Within r2SCAN meta-GGA, monoclinic YSbO₄ in #15 is found to have a Fröhlich polaron constant α of conduction electrons of 1.64, a polaron binding energy for electrons of 112 meV, a polaron effective mass m*p (electron) of 0.58 m0, a Fröhlich coupling constant α for holes of 5.03, an E_bind of the hole polaron of 362 meV and a ⟨ħω_LO⟩ of 67 meV.

Within r2SCAN meta-GGA, η-MgZn₂ in #194 (remark: without LO-TO splitting) is found to have an ω_max(Γ) of 269 cm^-1.

Within r2SCAN meta-GGA, orthorhombic Ti₄C₃O in #65 is found to have a NN Ti–C separation of 2.10 angstrom and a NN Ti–O separation of 2.18 angstrom.

hexagonal VGe₂ (vanadium digermanide) in #180 was studied in r2SCAN meta-GGA, where its percent expansion of the a axis for 1% volume expansion equals 0.37 and its Δc/c (%) per 1% ΔV/V equals 0.27.

Within r²SCAN+SOC, electron transport in tetragonal Mg₂ZnWN₄ in #121 is found to have a Seebeck coefficient (1e+18 cm⁻³ doping, 600 K) of -555 μV/K, a Seebeck coefficient (1e+19 cm⁻³ doping, 600 K) of -358 μV/K, a Seebeck coefficient (1e+20 cm⁻³ doping, 600 K) of -171 μV/K and a Seebeck coefficient (1e+21 cm⁻³ doping, 600 K) of -47 μV/K.

Within r2SCAN meta-GGA, La4O4Se3 in Amm2 (at 600 K) is found to have an upper cut-off frequency enclosing 50% of the integrated spectral thermal conductivity κ(ω) of 52 cm^-1 and an upper cut-off frequency enclosing 90% of the integrated spectral thermal conductivity κ(ω) of 291 cm^-1.

trigonal Ca₃Se₂S in #164 was studied in r²SCAN+rVV10, where its phonon contribution to the Helmholtz free energy (T = 50 K) equals 31 meV/atom, its phonon contribution to the Helmholtz free energy (T = 100 K) equals 28 meV/atom, its phonon contribution to the Helmholtz free energy (T = 200 K) equals 11 meV/atom, its phonon contribution to the Helmholtz free energy (T = 298 K) equals -17 meV/atom, its phonon contribution to the Helmholtz free energy (T = 600 K) equals -147 meV/atom and its phonon contribution to the Helmholtz free energy (T = 1000 K) equals -378 meV/atom.

Within r²SCAN+rVV10, orthorhombic Ba₄BiAsO in #63 (remark: has imaginary modes; without LO-TO splitting) is found to have an ω_max(Γ) of 367 cm^-1.

Within r²SCAN+U, triclinic FeGeF₆ in #2 is found to have a NN Ge–F separation of 1.79 angstrom and a NN Fe–F separation of 2.04 angstrom.

monoclinic La₂Cu₂O₅ in #12 (evaluated at temperature T = 300 K) was studied in r2SCAN meta-GGA, where its phonon thermal conductivity along the a axis equals 5.2 W/(m·K), its κL along b equals 6.3 W/(m·K) and its lattice thermal conductivity along the c axis equals 4.8 W/(m·K).

Within r²SCAN+U, Sr2Mn(BO3)2 in C2/m (at 300 K) is found to have a median mean free path of heat-carrying phonons of 13 nm, a median group velocity vg of the heat carriers of 2.9 km s⁻¹ and a thermal-conductivity-weighted median phonon lifetime of 3.9 ps.

Within r²SCAN+rVV10, monoclinic Ba₄TeSeI₂ in #10 (remark: without LO-TO splitting) is found to have an ω_max(Γ) of 134 cm^-1.